First-principles data

[r2SCAN] Ti3N2 [P-3m1, #164]: dNN(Ti–N) = 2.06 angstrom
[r2SCAN] LiBaGdO3 [Cmcm, #63]: Vzz(Li) = -0.097 ×10²¹ V/m², (Vxx − Vyy)/Vzz at the Li site = 0.09, magnitude of e²qQ/h at the Li site = 0.094 MHz, max. NQR freq. (Li) = 0.047 MHz, Vzz(Ba) = -4.55 ×10²¹ V/m², (Vxx − Vyy)/Vzz at the Ba site = 0.81
[r2SCAN] YFe3Co2 [P6/mmm, #191]: stiffness matrix element C11 = 198 GPa, stiffness matrix element C12 = 93.3 GPa, stiffness matrix element C13 = 99.1 GPa, stiffness matrix element C33 = 274 GPa, stiffness matrix element C44 = 74.5 GPa
[r²SCAN+U] GaMoO4 [I41md]: magnetic moment per atom = 0.00 μB/atom
[r2SCAN] YRh2Si4 [Pnma]: maximum ρλ over the transport axes = 95.4 ×10⁻¹⁶ Ω m²
[r²SCAN+rVV10] Ca2ZnSbP [P21/m, #11]: number of electrons in occupied 3d states per Zn atom = 10, occupied Zn 3d band center relative to the valence band maximum = -7.61 eV, number of electrons in occupied 5s states per Sb atom = 1.8, occupied Sb 5s band center relative to the valence band maximum = -9.36 eV, number of electrons in occupied 5p states per Sb atom = 4.8, occupied Sb 5p band center relative to the valence band maximum = -2.30 eV
[r²SCAN+rVV10] K2TlScBr6 [R3, #146]: ΔE(VB1–VB2) = 0.58 eV
[r²SCAN+U] VSi2O6 [Pbca, #61]: E_hull = 68 meV per atom, calculated density = 3.32 g/cc
[r2SCAN] NaSbP2S6 [P21, #4]: dNN(P–S) = 1.96 angstrom, dNN(Sb–S) = 2.53 angstrom, dNN(Na–S) = 2.96 angstrom
[r²SCAN+U] Ga2TiF8 [C2/m] (remark: elastically unstable): stiffness matrix element C11 = 143 GPa, stiffness matrix element C12 = 11.0 GPa, stiffness matrix element C13 = 43.2 GPa, stiffness matrix element C22 = 172 GPa, stiffness matrix element C23 = 20.4 GPa, stiffness matrix element C33 = 109 GPa
[r²SCAN+rVV10] KCu2VCl8 [P-1]: magnitude of e²qQ/h at the Cu site = 40.5 MHz, max. NQR freq. (Cu) = 20.5 MHz, Vzz(V) = 5.53 ×10²¹ V/m², (Vxx − Vyy)/Vzz at the V site = 0.05, magnitude of e²qQ/h at the V site = 6.95 MHz, max. NQR freq. (V) = 1.49 MHz
[r2SCAN] V2CrRh [P4/mmm, #123]: wavelength of the reflectance dip = 550 nm, dip reflectivity R_dip = 57 %